Computed values

## monoclinic InGa3N4 (No. 6), neutral v_Ga (site 3 of 3), calculated in a cell of 32 atoms
PBE results
mean outward displacement of first-shell atoms from the defect site: 0.262 Å
maximum atomic displacement in the host lattice: 0.305 Å

## K3Ca2SbO6 (Fddd), neutral Sb-on-Ca antisite, 24-atom cell
PBEsol results
mean outward displacement of first-shell atoms from the defect site: -0.043 Å
maximum atomic displacement in the host lattice: 0.270 Å

## GeSb2S2Te2 (R3m), neutral Te vacancy (3-fold site), 28-atom cell
rVV10 results
mean outward displacement of first-shell atoms from the defect site: -0.178 Å
maximum atomic displacement in the host lattice: 0.385 Å

## LuCu5 (F-43m), neutral Cu vacancy (16-fold site), 24-atom cell
r2SCAN results
mean outward displacement of first-shell atoms from the defect site: 0.024 Å
maximum atomic displacement in the host lattice: 0.032 Å

## cubic NiSbS (No. 198), neutral S_Sb, calculated in a cell of 24 atoms
r2SCAN results
mean outward displacement of first-shell atoms from the defect site: -0.169 Å
maximum atomic displacement in the host lattice: 0.225 Å

## orthorhombic TaAsO5 (No. 62), neutral v_O (site 4 of 4), calculated in a cell of 28 atoms
PBE results
mean outward displacement of first-shell atoms from the defect site: 0.021 Å
maximum atomic displacement in the host lattice: 2.581 Å

## β-MoB2 (R-3m), neutral B vacancy (site 2 of 2), 24-atom cell
PBEsol results
mean outward displacement of first-shell atoms from the defect site: -0.061 Å
maximum atomic displacement in the host lattice: 0.062 Å

## orthorhombic LiB2C4 (No. 38), neutral B_Li, calculated in a cell of 28 atoms
PBEsol results
mean outward displacement of first-shell atoms from the defect site: -0.073 Å
maximum atomic displacement in the host lattice: 0.318 Å

## hexagonal WMoTe4 (No. 187), neutral v_Mo, calculated in a cell of 24 atoms
rev-vdW-DF2 results
mean outward displacement of first-shell atoms from the defect site: -0.069 Å
maximum atomic displacement in the host lattice: 0.084 Å

## orthorhombic BiSbO4 (No. 65), neutral v_Bi, calculated in a cell of 24 atoms
r2SCAN results
mean outward displacement of first-shell atoms from the defect site: 0.003 Å
maximum atomic displacement in the host lattice: 0.308 Å

## trigonal InGaAlAs3 (No. 156), neutral v_As (next to 1 Al and 3 Ga), calculated in a cell of 24 atoms
PBEsol results
mean outward displacement of first-shell atoms from the defect site: -0.191 Å
maximum atomic displacement in the host lattice: 0.590 Å

## Mg2SnSiN4 (C2), neutral Mg-on-Si antisite, 32-atom cell
PBEsol results
mean outward displacement of first-shell atoms from the defect site: 0.261 Å
maximum atomic displacement in the host lattice: 0.318 Å

## rhombohedral In2Ga3N5 (No. 160), neutral v_N (site 1 of 5), calculated in a cell of 30 atoms
PBEsol results
mean outward displacement of first-shell atoms from the defect site: -0.107 Å
maximum atomic displacement in the host lattice: 0.161 Å

## B82-Zr2Al (P63/mmc), neutral Al-on-Zr antisite (14-fold site), 36-atom cell
PBEsol results
mean outward displacement of first-shell atoms from the defect site: -0.003 Å
maximum atomic displacement in the host lattice: 0.154 Å

## trigonal TiMoN2 (No. 156), neutral v_Mo (site 1 of 2), calculated in a cell of 32 atoms
PBE results
mean outward displacement of first-shell atoms from the defect site: 0.086 Å
maximum atomic displacement in the host lattice: 0.272 Å

## monoclinic BaTa3O6 (No. 8), neutral v_O, calculated in a cell of 30 atoms
PBEsol results
mean outward displacement of first-shell atoms from the defect site: 0.007 Å
maximum atomic displacement in the host lattice: 0.107 Å